r2SCAN predicts that the V_Ti^{0} defect (site 2 of 2) in C5Ti3Zr2 [R-3m] (40-atom host supercell) has a density of states within about 0.4 eV of the Fermi level of 0.246 states/eV per atom.

r2SCAN predicts that the V_Nb^{0} defect (site 1 of 4) in Nb7P8Ta [Cmm2] (32-atom supercell, referenced to the pure elements) has a formation energy of 4.7 eV.

vdW-DF3-opt2 predicts that the Ta_P^{0} defect (site 2 of 2) in NbP2Ta [Pc] (32-atom supercell, referenced to the pure elements) (remark: doubtful: it includes the strain energy of another functional's geometry) has a formation energy of 5.5 eV.

rVV10 predicts that CdCl6V2 [C2/m] (remark: not the ground state) has a shear modulus (Hill average) of 12.73 GPa, a Young's modulus (Hill average) of 33.03 GPa, a largest spin moment on one atom of 2.564 μB and a Poisson's ratio (Hill average) of 0.297.

HSE06 predicts that SSb3Te4Y8 [R-3m] has a density of states within about 0.4 eV of the Fermi level of 0.364 states/eV per atom.

HSE06 gives As4In5P [I4/mmm] a calculated band gap of 0.0 eV.

DD-r²SCANH predicts that Cd2CsKSb2 [P-3m1] has a calculated widest gap near the Fermi level of 0.849 eV and a calculated gap between filled and empty levels of 0.849 eV.

HISS gives the (100) surface of Ga5P3As2 [Imm2] (5.9 Å film) an ionization energy of 6.0 eV.

PBEsol predicts that the S_i^{0} defect in AsCoS [Pmn21] (24-atom host supercell) has a density of states within about 0.4 eV of the Fermi level of 0.355 states/eV per atom, a spin polarisation near the Fermi level of -4.02 %, a net spin moment of the cell of 0.616 μB and a largest spin moment on one atom of 0.395 μB.

r²SCAN+D3(BJ) predicts that Hf2SSe3 [P3m1] has a lattice constant a of 3.713 Å and a lattice constant c of 12.23 Å.

PBEsol predicts that the Cr_V defect in a sheet of HfS6VZr (1-in-4 replacement) has a net spin moment of the cell of 5.033 μB and a largest spin moment on one atom of 2.473 μB.

HSE06 gives a (100) film of Pb2SnS3 (about 8 Å thick ({110} on the underlying cubic axes), with Zn for the outermost Pb) a calculated band gap of 1.4 eV.

LDA gives the Au_Zn defect in Cu2Se3SnTeZn [Cm] (1-in-4 replacement) a density of states within about 0.4 eV of the Fermi level of 0.276 states/eV per atom.

HSE06 predicts that the L21 Au2DyIn(1 1 0) surface (t_film = 4.9 Å) (remark: doubtful: it includes the strain energy of another functional's geometry) has a surface energy of 0.0 J/m2.

r2SCAN predicts that the Nb3Ta10(0 1 0) surface [P-1] (t_film = 5.4 Å) has a mean distance to the nearest neighbour of 2.650 Å, a distance between the film's outermost nuclei of 4.454 Å and a shortest distance between two atoms of 2.563 Å.

HSE06 gives the P_N defect in NSc2SnTi [P4/mmm] (1-in-6 replacement) a density of states within about 0.4 eV of the Fermi level of 0.622 states/eV per atom.